According to rev-vdW-DF2, the dissociation of adsorbed H2O into OH* and H* on Ru(0001) carrying 0.6 p-cymene per nm² (1.59 nm² cell, cymene: p-cymene) has a dTS(O-H), breaking bond of 1.43 Å, an imaginary frequency of the transition state (magnitude, rigid slab) of 1174 cm^-1, a net adsorbate charge at the transition state from Bader analysis of -0.39 e and a ZPE correction to Ea,fwd of -0.20 eV.
According to rev-vdW-DF2, the dissociation of adsorbed CH3OH into adsorbed CH3O and H on CO-precovered Ir(111) (3.9 CO per nm²) (1.03 nm² surface supercell) has a dTS(O-H), breaking bond of 1.47 Å, an imaginary frequency of the transition state (magnitude, rigid slab) of 889 cm^-1, a net adsorbate charge at the transition state from Bader analysis of -0.18 e and a ZPE correction to Ea,fwd of -0.20 eV.